Compound, Symmetry, System, Method, Remark, Result
La3Zn2Ga, Cmmm, "neutral gallium vacancy defect (VGa), 24-atom cell", HSE06, -, electronic DOS in a window of about ±0.4 eV centered on the Fermi energy 0.804 states/eV per atom
ordered Ta1.75Nb0.25N, P3m1, "neutral niobium vacancy defect (VNb), 48-atom cell", BEEF-vdW, -, electronic DOS in a window of about ±0.4 eV centered on the Fermi energy 0.441 states/eV per atom
SrAg3Ga2, P6/mmm, "Sn substituting for Ga, 1 in 12", SG4, -, electronic DOS in a window of about ±0.4 eV centered on the Fermi energy 0.453 states/eV per atom
Ta2Ni2GeSi, Pmc21, -, PBEsol, -, electronic DOS in a window of about ±0.4 eV centered on the Fermi energy 0.558 states/eV per atom
NaInGe, F-43m, "neutral indium vacancy defect (VIn), 24-atom cell", LDA, -, electronic DOS in a window of about ±0.4 eV centered on the Fermi energy 0.264 states/eV per atom
epsilon-FeSi-type nickel monosilicide, -, -, HSE06, -, electronic DOS in a window of about ±0.4 eV centered on the Fermi energy 0.247 states/eV per atom
Zr2Ir6B, P4/mmm, "tungsten substituting for zirconium (WZr), 1 in 8", r2SCAN, -, electronic DOS in a window of about ±0.4 eV centered on the Fermi energy 0.385 states/eV per atom
NbWSi3C5, P3m1, "neutral Si vacancy (site 3 of 3), 40-atom cell", PBEsol, -, electronic DOS in a window of about ±0.4 eV centered on the Fermi energy 0.327 states/eV per atom
Hf4TaSSe9, P1, "neutral selenium vacancy defect (VSe) (site 8 of 9), 30-atom cell", rVV10, -, electronic DOS in a window of about ±0.4 eV centered on the Fermi energy 0.231 states/eV per atom
TaWIr3Co3, Amm2, "manganese substituting for iridium (MnIr) (site 1 of 2), 1 in 12", PBEsol, -, electronic DOS in a window of about ±0.4 eV centered on the Fermi energy 0.783 states/eV per atom
W2Co3CuNi2, C2, -, LDA, -, electronic DOS in a window of about ±0.4 eV centered on the Fermi energy 0.713 states/eV per atom
inverse spinel nickel cobaltite, Imma, "neutral oxygen vacancy defect (VO) (next to 3 Co and 1 Ni), 28-atom cell", r2SCAN, -, electronic DOS in a window of about ±0.4 eV centered on the Fermi energy 0.433 states/eV per atom; spin polarization ratio near the Fermi energy 7.73 %; total spin magnetic moment of the cell 20.24 Bohr magnetons; highest spin moment of any atom 2.423 Bohr magnetons
NiAu3, P4/mmm, -, r2SCAN+SOC, -, electronic DOS in a window of about ±0.4 eV centered on the Fermi energy 0.826 states/eV per atom
Ti7As2S2, Imm2, "neutral sulfur vacancy defect (VS), 33-atom cell", r2SCAN+SOC, -, electronic DOS in a window of about ±0.4 eV centered on the Fermi energy 0.721 states/eV per atom
Sc2Rh4ZnGa, P4/mmm, "neutral antisite rhodium on the scandium sublattice (RhSc) (site 1 of 2), 32-atom cell", r2SCAN+SOC, -, electronic DOS in a window of about ±0.4 eV centered on the Fermi energy 0.385 states/eV per atom
MgPd7Te2, I4/mmm, "neutral tellurium vacancy defect (VTe), 30-atom cell", TM, -, electronic DOS in a window of about ±0.4 eV centered on the Fermi energy 0.512 states/eV per atom
Zn12In, I4/mmm, -, MVS, -, electronic DOS in a window of about ±0.4 eV centered on the Fermi energy 0.306 states/eV per atom
Si4CGe3, P-4m2, "neutral silicon vacancy defect (VSi) (next to 4 Ge), 64-atom cell", GFN1-xTB (tight binding), -, electronic DOS in a window of about ±0.4 eV centered on the Fermi energy 0.209 states/eV per atom
La4PdAg3, Pmm2, -, HSE06, -, electronic DOS in a window of about ±0.4 eV centered on the Fermi energy 0.775 states/eV per atom
NiAl2O4 (nickel aluminum oxide), I41/amd, "hafnium substituting for nickel (HfNi), 1 in 4", PBEsol, -, electronic DOS in a window of about ±0.4 eV centered on the Fermi energy 0.285 states/eV per atom; spin polarization ratio near the Fermi energy -99.61 %; total spin magnetic moment of the cell 4 Bohr magnetons; highest spin moment of any atom 1.218 Bohr magnetons
Hf2Nb2VC5, R3m, "titanium substituting for vanadium (Ti_V), 1 in 4", HSE12, -, electronic DOS in a window of about ±0.4 eV centered on the Fermi energy 0.231 states/eV per atom
Ta5WCN5, Pm, "neutral tantalum vacancy defect (VTa) (site 5 of 5), 24-atom cell", BEEF-vdW, -, electronic DOS in a window of about ±0.4 eV centered on the Fermi energy 0.248 states/eV per atom
LaRh6Sn4, P-6m2, "Ir substituting for Rh (12-fold site), 1 in 18", HSE06, -, electronic DOS in a window of about ±0.4 eV centered on the Fermi energy 0.328 states/eV per atom
Zn7Al, C2/m, "neutral hydrogen interstitial (H_i), 32-atom cell", HSE06, doubtful, electronic DOS in a window of about ±0.4 eV centered on the Fermi energy 0.273 states/eV per atom